PtVS₄ (C2/m, monoclinic), two-dimensional (2D) nanosheet, 1 layer thick
functional: r2SCAN+D3(BJ)
DOS near E_F (about ±0.2 eV): 0.220 states/eV per atom
spin polarization near the Fermi level: 58.63 %
largest local spin magnetic moment μ_spin: 1.109 μ_B

ordered SnPtS₁.₅Se₂.₅ (P3m1, trigonal), neutral tin vacancy (site 2 of 2), cell size N_atoms = 48
functional: r2SCAN+rVV10
average outward breathing displacement of the defect's nearest neighbours: 0.166 angstrom
largest atomic shift in the host crystal: 0.505 angstrom

KMnF3 (P21/m), (001) surface, 8.8 Å film
functional: HSE06
remark: not the ground state
ionization potential (IP): 5.53 eV

ZrS₂I₂ (C2/m, monoclinic)
functional: HSE06+D3
lattice constant a: 7.283 angstrom
b: 12.36 angstrom
c lattice constant: 7.623 angstrom
ρ: 4.201 g/cm3
mean nearest-neighbor separation: 2.508 angstrom
lattice parameter β (conventional cell): 109.5 °

Ti₃SiO₈ (Pm, monoclinic), neutral oxygen vacancy (site 4 of 8), 24-atom supercell, referenced to the pure elements
functional: HSE06
remark: doubtful: it includes the strain energy of another functional's geometry
ΔE_f: 4.15 eV

Ag8As (I4/mmm), (100) surface, 13.0 Å film
functional: r2SCAN
work function φ: 4.10 eV

NiPd7Cu2 (Amm2)
functional: r2SCAN
remark: doubtful
enthalpy of mixing ΔH_mix from the I4/mmm end members Pd₄Cu and Ni₄Cu: -2.525 meV per atom

Al₂CuAu₆(001) surface (Fmmm, orthorhombic), thickness t = 12.4 Å
functional: PBEsol
work function φ: 4.88 eV

Sn₂MnY₆, (10-10)-cut slab, about 14 Å thick, orientation given in the ordered crystal's axes, with lead in place of the outermost tin
functional: HSE06
DOS near E_F (about ±0.2 eV): 0.433 states/eV per atom
spin polarization near the Fermi level: 39.80 %
largest local spin magnetic moment μ_spin: 4.038 μ_B

V5Cr4Ni (P4/mmm)
functional: HISS
calculated energy band gap: 0.00 eV

orthorhombic CsO₄I(001) surface, thickness t = 7.2 Å
functional: HSE03+SOC
calculated minimum vertical band gap: 4.705 eV

211 MAX phase AlNb₂C, palladium-for-niobium substitution, 1 out of 16
functional: TM
remark: doubtful: it includes the strain energy of another functional's geometry
substitutional energy: 2.30 eV

InZnSc (P-62m, hexagonal)
functional: SevenNet-l3i5 (machine-learned potential)
cell volume per atom: 20.1 Å³ per atom

ordered AuInTe₀.₇₅Se₁.₂₅ (P1, triclinic)
functional: MACE-MPA-0+D3(BJ) (machine-learned potential)
cell volume per atom: 30.1 Å³ per atom

MgCaF₄ (P4/mmm, tetragonal)
functional: r2SCAN
hole effective mass (harmonic mean over directions): 1.925 m_e
enthalpy of mixing ΔH_mix from the Fm-3m end members CaF₂ and MgF₂: 53.63 meV per atom

ZrSc₂YSb₂ (I4mm, tetragonal), neutral zirconium vacancy, 30-atom supercell, referenced to the pure elements
functional: PBEsol
ΔE_f: 1.97 eV

Pd2Au3In8 (Cmmm), (010) surface, 13.0 Å film
functional: r2SCAN
calculated energy band gap: 0.00 eV

Rh₂LaSi₂N(100) surface (I4/mmm, tetragonal), thickness t = 8.0 Å
functional: PBEsol
surface energy per unit area: 1.92 J m-2

ordered Ba₂CuO₂I₀.₅Cl₀.₅Br (Amm2, orthorhombic)
functional: r2SCAN
ρ: 5.299 g/cm3
mean nearest-neighbor separation: 2.590 angstrom
lattice constant a: 5.805 angstrom
b: 5.806 angstrom
c lattice constant: 19.76 angstrom
average distance d_avg from Cl to the 5 nearest atoms: 3.111 angstrom

Co₄IrRu₂Ti (C2/m, monoclinic), rhodium-for-cobalt substitution (site 1 of 3), 1 out of 16
functional: SOGGA
remark: doubtful: it includes the strain energy of another functional's geometry
substitutional energy: -0.24 eV

Mo3Al2C (P4132), Na substituting for Mo, 1 in 12
functional: r2SCAN
DOS near E_F (about ±0.4 eV): 0.504 states/eV per atom

ordered In₀.₅Ga₀.₅Se₀.₆₂₅Te₀.₃₇₅ (Pm, monoclinic), neutral gallium antisite on the indium site (site 1 of 4), 32-atom supercell, referenced to the pure elements
functional: r2SCAN+D3(BJ)
ΔE_f: 0.03 eV

CdSbP (C2, monoclinic), tin-for-antimony substitution, 1 out of 8
functional: PBEsol
substitutional energy: 0.51 eV

strontium hexafluorogermanate (Fm-3m, cubic)
functional: r2SCAN+SOC
formation energy per atom: -3.30 eV per atom